DFT results

Compound	Symmetry	Functional	Result
orthorhombic Ba$_4$AlIr$_2$O$_{10}$	Cmc2$_1$	r²SCAN	maximum integrated spin magnetization within an atomic sphere 0.27 μB; energy difference E$_{non}$-AM − E$_{AM}$ between the most stable non-altermagnetic and altermagnetic orders -14 meV per magnetic atom
tetragonal Cs$_2$SnBr$_5$Cl	I4mm	r²SCAN+rVV10 shifted to the HSE06 gap	refractive index n (λ → ∞) 1.87; ε$_∞$ 3.49; real part of the complex refractive index at 589 nm 1.93; long-wavelength refractive-index anisotropy 0.023; birefringence Δn at 589 nm 0.030; direct absorption onset at α = 1 μm⁻¹ 2.94 eV
Cu2(OH)3Cl	Pnma	r²SCAN	incompressibility 73 GPa
TiVW4	C2/m	r²SCAN	electric field gradient V$_{zz}$ at Ti 0.52 ×10²¹ V/m²; EFG asymmetry parameter η at the Ti site 0.86; abs(C$_Q$) for Ti 3.13 MHz; position of the highest-frequency peak in the titanium NQR spectrum 0.618 MHz; electric field gradient V$_{zz}$ at V 1.51 ×10²¹ V/m²; EFG asymmetry parameter η at the V site 0.17
hexagonal GaNbS$_2$	P-6m2	r²SCAN	real part ε$_1$ of the complex permittivity for 633 nm light 6.7; ε$_2$ at 633 nm 5.8
Sr2Pd2Ga	C2/c	r²SCAN	spectral extent of optical hyperbolicity 0.00 eV; average imaginary part of the interband relative permittivity (800–2500 nm) 39
monoclinic Rb$_2$NiPt$_2$O$_6$	C2/m	r²SCAN+U	effective electron mass at 16° to the [10−1] direction 1.1 mₑ; electron effective mass along [010] 1.5 mₑ; effective electron mass at 6° to the [101] direction 6.5 mₑ
C7H8O	P21	r²SCAN+rVV10	shear modulus 6.0 GPa; elastic modulus (E) 15.2 GPa; Poisson ratio 0.27; mass per unit volume 1.27 g/cc; incompressibility K 10.5 GPa; A^U 2.1
CrRh3Pt2	Cmmm	r²SCAN	E$_f$ -0.14 eV/atom
orthorhombic TaIrSi	Pnma	r²SCAN	shear modulus 139 GPa; elastic modulus (E) 358 GPa; Poisson ratio 0.29; mass per unit volume 15.1 g/cc; incompressibility K 278 GPa; A^U 0.16
monoclinic FeSbO$_2$Br	P2$_1$	r²SCAN+U+rVV10 shifted to the HSE06 gap	refractive index at 589 nm in a direction 28° from the a axis 2.22; index of refraction at 589 nm for light polarized almost perpendicular to the ac-plane 2.27; 589 nm refractive index for polarization 14° off the c-axis 2.36
Sc6Ge2AsS3	C2/m	r²SCAN	N_3d(E$_F$) of Sc in states/(eV·Sc atom) 0.31; N_4s(E$_F$) of Ge in states/(eV·Ge atom) 0.001; N_4p(E$_F$) of Ge in states/(eV·Ge atom) 0.13; N_4s(E$_F$) of As in states/(eV·As atom) 0.001; N_4p(E$_F$) of As in states/(eV·As atom) 0.056; N_3p(E$_F$) of S in states/(eV·S atom) 0.041
Hf3PdC	Cmcm	r²SCAN	average Bader volume of Hf 15.0 Å^3; average Bader volume of Pd 25.7 Å^3; average Bader volume of C 14.3 Å^3
monoclinic MnF$_3$	C2/c	r²SCAN+U	valence-band hole effective mass at an angle of 11° to the reciprocal axis a* 1.6 mₑ; hole effective mass at 11 degrees from the crystallographic c direction 3.3 mₑ; m*$_h$,b 4.7 mₑ
LiThPt2Ga2	P-3m1	r²SCAN	spectral extent of optical hyperbolicity 0.00 eV; average imaginary part of the interband relative permittivity (800–2500 nm) 42
monoclinic Cs$_2$SnAsH	P2$_1$/m	r²SCAN+rVV10 shifted to the HSE06 gap	calculated offset of the absorption onset above the band gap 0.37 eV; direct absorption onset at α = 10 μm⁻¹ 2.39 eV; linear absorption coefficient (direct transitions, 589 nm) 2.5 per μm; ideal solar cell efficiency η (thickness L = 0.5 μm, direct absorption) 25.2 %
triclinic Mg$_3$Si$_4$O$_{10}$(OH)$_2$	P-1	r²SCAN+rVV10	effective hole mass along a direction 7 degrees from the crystallographic b axis 4.2 mₑ; valence-band hole effective mass at an angle of 11° to the reciprocal axis a* 5.5 mₑ
CsRbPtH2	R3m	r²SCAN shifted to the HSE06 gap + SOC	direct absorption onset at α = 1 μm⁻¹ 2.91 eV; calculated offset of the absorption onset above the band gap 0.14 eV; direct absorption onset at α = 10 μm⁻¹ 3.29 eV; linear absorption coefficient (direct transitions, 589 nm) 0.00 per μm; ideal solar cell efficiency η (thickness L = 0.5 μm, direct absorption) 5.2 %
cubic Ra$_2$PtCmO$_6$	Fm-3m	r²SCAN	average Ra Bader charge 1.62 e; average Pt Bader charge 1.72 e; average QTAIM charge on Cm 2.13 e; average O Bader charge -1.18 e
triclinic Ti$_5$V(PO$_4$)$_6$	P1	HSE	calculated band gap 1.45 eV
monoclinic Sc$_6$Ge$_2$BiSe$_3$	C2/m	r²SCAN	average Sc Bader charge 1.61 e; average Ge Bader charge -1.93 e; average Bi Bader charge -1.49 e; average Se Bader charge -1.45 e
monoclinic KMnSbSe$_3$	P2$_1$/m	r²SCAN+rVV10	minimum Mn–Se interatomic distance 2.51 Å; minimum Sb–Se interatomic distance 2.61 Å; minimum K–Se interatomic distance 3.31 Å
monoclinic Y$_6$SnGe$_2$Te$_3$	C2/m	r²SCAN+rVV10	volume-normalized absorption cross section of a small nanosphere in water (400–700 nm) 14 μm²/μm³; volume-normalized absorption cross section of a small nanosphere in water (700–1350 nm) 5.6 μm²/μm³
monoclinic La$_2$Zn$_2$Ge	C2/m	r²SCAN	electric field gradient V$_{zz}$ at Ge -3.69 ×10²¹ V/m²; EFG asymmetry parameter η at the Ge site 0.89; abs(C$_Q$) for Ge 17.5 MHz; position of the highest-frequency peak in the germanium NQR spectrum 2.72 MHz